Simulation summary

Task: estimate the rev-vdW-DF2 result for surface-bound Al(N(CH3)2) on NiAl (110), Al/Ni-terminated.
Answer: sum of net atomic Bader charges over the adsorbate 0.84 e, adsorption-induced work function shift Δφ for a surface area of 0.94 nm² per adsorbate -0.63 eV and highest-frequency harmonic mode of the adsorbate 2986 cm-1

Q: What does PBE0-D3(BJ)/SMD//B3LYP-D4 give for the aqueous cleavage of the Si-O bond of Si(OH)2-O in the ring Si(OH)2O(Si(OH)2O) (a cluster model of strained SiO2) by HF2⁻ (3 further explicit waters, etchant at 1 mol/L, associative path) (remark: this method missed its lab check)?
A: The Gibbs free energy of activation ΔG‡ at 25 °C for the greatest climb from the reactants or any previously reached minimum is 26.6 kJ mol⁻¹ and the log10 k (Eyring, per bond, k in s⁻¹, 25 °C, 1 M etchant) is 8.1.